Simulation summary

[rev-vdW-DF2] aminated monoclinic HfO2(001) with 3.8 bridging NH2 and 3.8 bridging OH per nm², band of the antisymmetric Si-C stretch of CH3 bonded to Si (mixed with the rock of CH3 bonded to Si; 2 modes per cell) at the reacting site after the step N-H* + SiMe3(NMe2) → N-SiMe3* + HNMe2, 1.1 nm² surface cell (remark: the product may have lower forms): average length of the stretching bonds = 1.883 Å